Calculated properties

ZrLi2F6 in #15 / DFT (r2SCAN) / mean Bader basin volume (Li): 2.9 Å³ / mean Bader basin volume (Zr): 9.5 Å³ / mean Bader basin volume (F): 12.7 Å³
ZnIn2Se2S2 in P1 / r²SCAN+rVV10 / mean Bader basin volume (Zn): 14.0 Å³ / mean Bader basin volume (In): 19.7 Å³ / mean Bader basin volume (Se): 32.3 Å³ / mean Bader basin volume (S): 29.3 Å³
In5Au2Mg4 in #10 / DFT (r2SCAN) / mean Bader basin volume (Mg): 6.7 Å³ / mean Bader basin volume (Au): 30.3 Å³ / mean Bader basin volume (In): 30.3 Å³
RhFeV6 in #65 / DFT (r2SCAN) / mean Bader basin volume (V): 11.5 Å³ / mean Bader basin volume (Fe): 14.9 Å³ / mean Bader basin volume (Rh): 19.6 Å³